Computed values

rhombohedral Sr2SbI (space group No. 166)
functional: DFT-PBEsol
remark: doubtful
mean electronic dielectric constant ε∞: 6.870
long-wavelength index of refraction (isotropic average): 2.621